Within r2SCAN+rVV10, Cu substituting for Au in lanthanum gold germanide LaAu2Ge2 [I4/mmm, No. 139] (1 out of 10) is found to have a substitutional energy of 0.10 eV.
Neutral antisite Ti on the Ge sublattice in Ge2SiTi6 [P31m, No. 157] (vs. pure elements, 54 atoms/cell) was studied in DFT-LDA (remark: doubtful: it includes the strain energy of another functional's geometry), where its formation enthalpy equals 3.10 eV.